DFT results

Within r2SCAN meta-GGA, Ti4Mn3Pt (space group Pmmm) is found to have a V/N of 13.8 Å³ per atom.
BaAgTeBr (space group P4/nmm) was studied in r2SCAN+rVV10, where its V/N equals 30.2 Å³ per atom.